Crystal & Case & Theory & Remark & Result \\
\hline
isolated neutral Mn–Ir atom pair & state: lowest found, energy reference: free atoms & scalar-relativistic r²SCAN & not checked against measurements & interaction energy ΔE$_{int}$ at 0.7 Å 710.4 eV; interaction energy ΔE$_{int}$ at 0.8 Å 399.1 eV; interaction energy ΔE$_{int}$ at 0.9 Å 231.2 eV \\
isolated neutral K–I atom pair & state: lowest found, energy reference: free atoms & scalar-relativistic r²SCAN & not checked against measurements & interaction energy ΔE$_{int}$ at 1.2 Å 89.65 eV; interaction energy ΔE$_{int}$ at 1.3 Å 62.47 eV; interaction energy ΔE$_{int}$ at 1.4 Å 43.84 eV; interaction energy ΔE$_{int}$ at 1.5 Å 31.17 eV; interaction energy ΔE$_{int}$ at 1.6 Å 22.29 eV; interaction energy ΔE$_{int}$ at 1.8 Å 10.73 eV \\
isolated neutral Na–Bi atom pair & state: lowest found, energy reference: free atoms & scalar-relativistic LDA & not checked against measurements; lacks spin-orbit coupling, which matters here & interaction energy ΔE$_{int}$ at 2.6 Å -1.360 eV \\
isolated system of two neutral hafnium atoms & state: lowest found, energy reference: free atoms & scalar-relativistic r²SCAN & not checked against measurements; lacks spin-orbit coupling, which matters here & interaction energy ΔE$_{int}$ at 1.8 Å 3.188 eV; interaction energy ΔE$_{int}$ at 2 Å -0.589 eV; interaction energy ΔE$_{int}$ at 2.2 Å -2.023 eV \\
isolated neutral Ga–Ru atom pair & state: lowest found, energy reference: free atoms & scalar-relativistic Hartree-Fock & not checked against measurements & interaction energy ΔE$_{int}$ at 0.3 Å 8602.5 eV; interaction energy ΔE$_{int}$ at 0.35 Å 5774.3 eV; interaction energy ΔE$_{int}$ at 0.4 Å 3999.0 eV; interaction energy ΔE$_{int}$ at 0.45 Å 2880.3 eV; interaction energy ΔE$_{int}$ at 0.5 Å 2105.2 eV; interaction energy ΔE$_{int}$ at 0.6 Å 1097.8 eV \\
an isolated pair of neutral He and Cs atoms & lowest electronic state found, relative to the separate atoms & scalar-relativistic MP2 & not checked against measurements & interaction energy ΔE$_{int}$ at 0.4 Å 487.4 eV; interaction energy ΔE$_{int}$ at 0.45 Å 367.4 eV; interaction energy ΔE$_{int}$ at 0.5 Å 283.3 eV; interaction energy ΔE$_{int}$ at 0.6 Å 174.1 eV; interaction energy ΔE$_{int}$ at 0.7 Å 109.8 eV; interaction energy ΔE$_{int}$ at 0.8 Å 71.30 eV \\
isolated neutral N–W atom pair & state: lowest found, energy reference: free atoms & scalar-relativistic r²SCAN & not checked against measurements & interaction energy ΔE$_{int}$ at 0.2 Å 8167.0 eV; interaction energy ΔE$_{int}$ at 0.25 Å 4985.6 eV; interaction energy ΔE$_{int}$ at 0.3 Å 3244.0 eV; interaction energy ΔE$_{int}$ at 0.35 Å 2176.5 eV; interaction energy ΔE$_{int}$ at 0.4 Å 1498.8 eV; interaction energy ΔE$_{int}$ at 0.45 Å 1061.9 eV \\
isolated neutral Kr–Pd atom pair & state: lowest found, energy reference: free atoms & scalar-relativistic MP2 & not checked against measurements & interaction energy ΔE$_{int}$ at 1.6 Å 11.76 eV; interaction energy ΔE$_{int}$ at 1.8 Å 4.098 eV; interaction energy ΔE$_{int}$ at 2 Å 1.061 eV; interaction energy ΔE$_{int}$ at 2.2 Å 0.011 eV; interaction energy ΔE$_{int}$ at 2.4 Å -0.260 eV \\
isolated neutral Se–Kr atom pair & state: lowest found, energy reference: free atoms & scalar-relativistic MP2 & not checked against measurements & interaction energy ΔE$_{int}$ at 2 Å 2.842 eV; interaction energy ΔE$_{int}$ at 2.2 Å 1.605 eV; interaction energy ΔE$_{int}$ at 2.4 Å 1.229 eV; interaction energy ΔE$_{int}$ at 2.6 Å 0.777 eV; interaction energy ΔE$_{int}$ at 2.8 Å 0.381 eV; interaction energy ΔE$_{int}$ at 3 Å 0.173 eV \\
isolated neutral Mg–Co atom pair & state: lowest found, energy reference: free atoms & scalar-relativistic ωB97M-V & not checked against measurements & interaction energy ΔE$_{int}$ at 1 Å 53.40 eV; interaction energy ΔE$_{int}$ at 1.1 Å 33.75 eV; interaction energy ΔE$_{int}$ at 1.2 Å 22.05 eV; interaction energy ΔE$_{int}$ at 1.3 Å 14.90 eV; interaction energy ΔE$_{int}$ at 1.4 Å 10.30 eV; interaction energy ΔE$_{int}$ at 1.5 Å 7.132 eV \\
isolated neutral C–Cl atom pair & state: lowest found, energy reference: free atoms & scalar-relativistic r²SCAN & not checked against measurements & interaction energy ΔE$_{int}$ at 0.8 Å 67.86 eV; interaction energy ΔE$_{int}$ at 0.9 Å 37.70 eV; interaction energy ΔE$_{int}$ at 1 Å 19.37 eV; interaction energy ΔE$_{int}$ at 1.1 Å 8.543 eV; interaction energy ΔE$_{int}$ at 1.2 Å 2.282 eV; interaction energy ΔE$_{int}$ at 1.3 Å -1.236 eV \\
isolated neutral S–Rh atom pair & state: lowest found, energy reference: free atoms & scalar-relativistic CCSD(T) & not checked against measurements & interaction energy ΔE$_{int}$ at 1.3 Å 20.56 eV; interaction energy ΔE$_{int}$ at 1.4 Å 11.06 eV; interaction energy ΔE$_{int}$ at 1.5 Å 4.997 eV; interaction energy ΔE$_{int}$ at 1.6 Å 1.237 eV; interaction energy ΔE$_{int}$ at 1.8 Å -2.548 eV; interaction energy ΔE$_{int}$ at 2 Å -3.555 eV \\
isolated neutral Ge–Cs atom pair & state: lowest found, energy reference: free atoms & scalar-relativistic Hartree-Fock & not checked against measurements & interaction energy ΔE$_{int}$ at 1.3 Å 68.11 eV; interaction energy ΔE$_{int}$ at 1.4 Å 48.08 eV; interaction energy ΔE$_{int}$ at 1.5 Å 34.08 eV; interaction energy ΔE$_{int}$ at 1.6 Å 24.24 eV; interaction energy ΔE$_{int}$ at 1.8 Å 12.49 eV; interaction energy ΔE$_{int}$ at 2 Å 6.638 eV \\
isolated neutral Ca–W atom pair & state: lowest found, energy reference: free atoms & scalar-relativistic MP2 & not checked against measurements; lacks spin-orbit coupling, which matters here & interaction energy ΔE$_{int}$ at 1 Å 138.2 eV; interaction energy ΔE$_{int}$ at 1.1 Å 87.74 eV; interaction energy ΔE$_{int}$ at 1.2 Å 56.73 eV; interaction energy ΔE$_{int}$ at 1.3 Å 36.63 eV; interaction energy ΔE$_{int}$ at 1.4 Å 23.11 eV; interaction energy ΔE$_{int}$ at 1.5 Å 14.42 eV \\
an isolated pair of neutral Si and Ta atoms & lowest electronic state found, relative to the separate atoms & scalar-relativistic MP2 & not checked against measurements; lacks spin-orbit coupling, which matters here & interaction energy ΔE$_{int}$ at 1.6 Å 6.094 eV; interaction energy ΔE$_{int}$ at 2 Å -2.434 eV; interaction energy ΔE$_{int}$ at 2.2 Å -2.801 eV \\
isolated neutral Mg–Y atom pair & state: lowest found, energy reference: free atoms & scalar-relativistic MP2 & not checked against measurements & interaction energy ΔE$_{int}$ at 1.2 Å 48.85 eV; interaction energy ΔE$_{int}$ at 1.3 Å 34.25 eV; interaction energy ΔE$_{int}$ at 1.4 Å 24.31 eV; interaction energy ΔE$_{int}$ at 1.6 Å 12.59 eV; interaction energy ΔE$_{int}$ at 2.4 Å 1.641 eV; interaction energy ΔE$_{int}$ at 2.8 Å 0.317 eV \\
isolated neutral Sr–Cs atom pair & state: lowest found, energy reference: free atoms & scalar-relativistic r²SCAN & not checked against measurements & interaction energy ΔE$_{int}$ at 2.4 Å 3.848 eV; interaction energy ΔE$_{int}$ at 2.6 Å 2.360 eV; interaction energy ΔE$_{int}$ at 2.8 Å 1.508 eV; interaction energy ΔE$_{int}$ at 3 Å 0.987 eV; interaction energy ΔE$_{int}$ at 3.25 Å 0.581 eV; interaction energy ΔE$_{int}$ at 3.5 Å 0.341 eV \\
isolated neutral O–Lu atom pair & state: lowest found, energy reference: free atoms & scalar-relativistic r²SCAN & not checked against measurements & interaction energy ΔE$_{int}$ at 0.2 Å 8990.3 eV; interaction energy ΔE$_{int}$ at 0.25 Å 5475.6 eV; interaction energy ΔE$_{int}$ at 0.3 Å 3552.8 eV; interaction energy ΔE$_{int}$ at 0.35 Å 2374.3 eV; interaction energy ΔE$_{int}$ at 0.4 Å 1628.2 eV; interaction energy ΔE$_{int}$ at 0.45 Å 1148.6 eV \\
isolated neutral Ca–Cs atom pair & state: lowest found, energy reference: free atoms & scalar-relativistic ωB97M-V & not checked against measurements & interaction energy ΔE$_{int}$ at 2 Å 8.593 eV; interaction energy ΔE$_{int}$ at 2.2 Å 5.057 eV; interaction energy ΔE$_{int}$ at 2.4 Å 3.164 eV; interaction energy ΔE$_{int}$ at 2.6 Å 2.128 eV; interaction energy ΔE$_{int}$ at 2.8 Å 1.516 eV; interaction energy ΔE$_{int}$ at 3 Å 1.120 eV \\
isolated neutral H–Ne atom pair & state: lowest found, energy reference: free atoms & scalar-relativistic CCSD(T) & not checked against measurements & interaction energy ΔE$_{int}$ at 0.05 Å 2137.5 eV; interaction energy ΔE$_{int}$ at 0.07 Å 1381.4 eV; interaction energy ΔE$_{int}$ at 0.1 Å 843.0 eV; interaction energy ΔE$_{int}$ at 0.125 Å 604.0 eV; interaction energy ΔE$_{int}$ at 0.15 Å 450.3 eV; interaction energy ΔE$_{int}$ at 0.2 Å 268.1 eV \\
isolated neutral N–I atom pair & state: lowest found, energy reference: free atoms & scalar-relativistic r²SCAN & not checked against measurements & interaction energy ΔE$_{int}$ at 0.2 Å 6935.2 eV; interaction energy ΔE$_{int}$ at 0.25 Å 4286.9 eV; interaction energy ΔE$_{int}$ at 0.3 Å 2822.4 eV; interaction energy ΔE$_{int}$ at 0.35 Å 1967.2 eV; interaction energy ΔE$_{int}$ at 0.4 Å 1425.7 eV; interaction energy ΔE$_{int}$ at 0.45 Å 1049.8 eV \\
isolated neutral Be–As atom pair & state: lowest found, energy reference: free atoms & scalar-relativistic CCSD(T) & not checked against measurements & interaction energy ΔE$_{int}$ at 0.1 Å 9244.6 eV; interaction energy ΔE$_{int}$ at 0.125 Å 6417.4 eV; interaction energy ΔE$_{int}$ at 0.15 Å 4645.3 eV; interaction energy ΔE$_{int}$ at 0.2 Å 2640.4 eV; interaction energy ΔE$_{int}$ at 0.25 Å 1637.9 eV; interaction energy ΔE$_{int}$ at 0.3 Å 1093.9 eV \\
an isolated pair of neutral Ba and W atoms & lowest electronic state found, relative to the separate atoms & scalar-relativistic MP2 & not checked against measurements; lacks spin-orbit coupling, which matters here & interaction energy ΔE$_{int}$ at 1.2 Å 133.9 eV; interaction energy ΔE$_{int}$ at 1.3 Å 87.33 eV; interaction energy ΔE$_{int}$ at 1.4 Å 56.99 eV; interaction energy ΔE$_{int}$ at 1.5 Å 36.71 eV; interaction energy ΔE$_{int}$ at 1.6 Å 22.92 eV; interaction energy ΔE$_{int}$ at 1.8 Å 7.985 eV \\
isolated neutral Li–Te atom pair & state: lowest found, energy reference: free atoms & scalar-relativistic Hartree-Fock & not checked against measurements & interaction energy ΔE$_{int}$ at 1.4 Å 8.937 eV; interaction energy ΔE$_{int}$ at 1.5 Å 6.049 eV; interaction energy ΔE$_{int}$ at 1.6 Å 3.920 eV; interaction energy ΔE$_{int}$ at 1.8 Å 1.242 eV; interaction energy ΔE$_{int}$ at 2 Å -0.448 eV \\